We ran PBEsol+D3(BJ) on CsKF2 (110) in P4/mmm, no. 123 (11.4 Å film) and found that its EA is 0.72 eV.